Calculated properties

r²SCAN gives PbRa (Cmcm) a density of 7.97 g/cm3, a decomposition energy (negative if stable) of -51 meV/atom, an energy of cohesion of 2.81 eV atom⁻¹ and a Fermi-level density of states of 0.29 per eV per atom.
r²SCAN gives TcTaSi (Pnma) a density of 11.32 g/cm3, a decomposition energy (negative if stable) of 117 meV/atom, an energy of cohesion of 6.84 eV atom⁻¹ and a Fermi-level density of states of 0.55 per eV per atom.
r2SCAN+rVV10 predicts that Li3Y4MgSn4Bi4 (P-4m2) has a density of 7.01 g/cm3, a decomposition energy (negative if stable) of 65 meV/atom, an energy of cohesion of 3.70 eV atom⁻¹ and a Fermi-level density of states of 0.40 per eV per atom.
GGA-PBEsol predicts that Ni3InGa2 (P212121) has a density of 8.97 g/cm3 and a Fermi-level density of states of 0.39 per eV per atom.
r2SCAN+rVV10 gives Pt3Te4 (P-3m1) a density of 10.52 g/cm3, a decomposition energy (negative if stable) of 24 meV/atom, an energy of cohesion of 4.44 eV atom⁻¹ and a Fermi-level density of states of 0.30 per eV per atom.
r²SCAN gives Na2Au2Zn (I4/mmm) a density of 6.86 g/cm3, a decomposition energy (negative if stable) of 200 meV/atom, an energy of cohesion of 2.23 eV atom⁻¹ and a Fermi-level density of states of 0.29 per eV per atom.
r²SCAN gives SnTi16Pb14BaO48 (P4mm) a density of 7.33 g/cm3, a decomposition energy (negative if stable) of 11 meV/atom and an energy of cohesion of 5.79 eV atom⁻¹.
r2SCAN+rVV10 gives Au2SbAsTe2 (Cc) a density of 8.99 g/cm3.
r2SCAN+U gives CsBa2NiO4 (P4/mbm) a density of 5.58 g/cm3 and a decomposition energy (negative if stable) of 127 meV/atom.
r²SCAN gives Nb8Ta4ZrHf2 (I4/m) a density of 11.26 g/cm3, a decomposition energy (negative if stable) of 48 meV/atom, an energy of cohesion of 6.72 eV atom⁻¹ and a Fermi-level density of states of 1.35 per eV per atom.
r²SCAN gives Ta3MgB8 (P6/mmm) a density of 9.95 g/cm3, a decomposition energy (negative if stable) of 55 meV/atom, an energy of cohesion of 6.89 eV atom⁻¹ and a Fermi-level density of states of 0.20 per eV per atom.
r²SCAN predicts that Al4Be2Co (Cmcm) has a density of 3.44 g/cm3, a decomposition energy (negative if stable) of 98 meV/atom, an energy of cohesion of 3.97 eV atom⁻¹ and a Fermi-level density of states of 0.18 per eV per atom.